Calculated properties

- CsCl-type OsAl(110) with one adsorbed H atom per cell, 102 Å² surface cell: r²SCAN (remark: the bare face reconstructs in this cell) mean Os-H bond length between added atoms and the substrate 1.63 Å